formula & symmetry & system & theory & remark & result \\
\hline
cubic rubidium cadmium nickel fluoride Rb2CdNiF6 & Fm-3m & In_Ni defect, 1 out of 4 & DFT (LDA) & not the ground state & net μ$_{spin}$ per cell 5.098 μB; maximum local spin moment 1.502 μB \\
YbLiO$_{2}$ & - & film, in (001) orientation,, approx. thickness 7 Å, Fe instead of the outermost Yb & HSE06+SOC & 4f moments left out & magnetic moment 0.8 μB/atom \\
tetragonal Au$_{3}$Mg$_{5}$ & I4/mcm & (100)-oriented surface, t$_{film}$ = 10.6 Å & DFT-HSE06 & doubtful: it includes the strain energy of another functional's geometry & surface energy 1.1 J/m2 \\
triclinic In$_{2}$SiS$_{3}$ & P-1 & 2D form, 1 monolayer & HISS & - & conduction band minimum below the vacuum level 2.5 eV \\
monoclinic SrPO$_{3}$F & P2$_{1}$/c & (001)-oriented surface, t$_{film}$ = 10.3 Å & vdW-DF3-opt1 & - & E$_{vac}$ − E$_{VBM}$ 7.0 eV \\
rubidium potassium gallium hydride Rb3KGa4H4 & Pm & - & DFT-r2SCAN & - & mean atomic volume 24 Å³ per atom \\
monoclinic Ni$_{2}$Sr$_{2}$As$_{2}$N & C2/m & (010)-oriented surface, t$_{film}$ = 5.9 Å & DFT-HSE06 & doubtful: it includes the strain energy of another functional's geometry & surface energy 1.0 J/m2 \\
Pt$_{2}$RhTi$_{3}$ & - & film, in (110) orientation,, ~8 Å thick ({110} of the parent tetragonal lattice), outermost Pt replaced by Ni & HISS & - & density of electronic states g(E) within roughly 0.2 eV on either side of the Fermi level 0.680 states/eV per atom \\
tetragonal Ga$_{6}$AgBa & P4/mmm & - & DFT (LDA) & doubtful: the average over energy may be far from the value at the Fermi level itself, and can even change the other way & density of electronic states g(E) within roughly 0.4 eV on either side of the Fermi level 0.307 states/eV per atom \\
monoclinic NiTi$_{2}$ZrSi$_{4}$ & Pm & - & AM05 & - & density of electronic states g(E) within roughly 0.4 eV on either side of the Fermi level 0.597 states/eV per atom \\
orthorhombic Ni$_{3}$Cu$_{2}$Ti & Imm2 & - & DFT-r2SCAN & - & average bond length from Ni to its 6 closest atoms 2.455 Å \\
rhombohedral Cu$_{5}$Mg & R32 & (10-10)-oriented surface, t$_{film}$ = 5.2 Å & DFT-PBEsol & - & surface energy 1.6 J/m2 \\
MgZrPdCu & F-43m & (110) surface, 6.8 Å film & DFT-HSE06 & - & calculated energy gap 0.0 eV \\
orthorhombic Ga$_{8}$Ag$_{3}$CuV$_{2}$Zr$_{2}$ & Fmm2 & - & DFT-HSE06 & doubtful: the cells may be in different spin or electronic states, so their differences needn't come from the stated change & density of electronic states g(E) within roughly 0.4 eV on either side of the Fermi level 0.412 states/eV per atom; ΔE$_{mix}$ vs. P4mm ZrVCu$_{2}$Ga$_{4}$ and P4mm ZrVAg$_{2}$Ga$_{4}$ -0.363 meV atom⁻¹ \\
orthorhombic AuCaSrSi$_{3}$ & Fmmm & neutral Sr-on-Ca antisite, 24-atom host supercell & MS-B86bl & - & density of electronic states g(E) within roughly 0.4 eV on either side of the Fermi level 0.203 states/eV per atom \\
hexagonal AlFe$_{3}$Sc$_{2}$ & P6$_{3}$/mmc & - & DFT-HSE06 & - & density of electronic states g(E) within roughly 0.4 eV on either side of the Fermi level 0.518 states/eV per atom; spin polarization near the Fermi level -18.09 %; maximum local spin moment 2.727 μB \\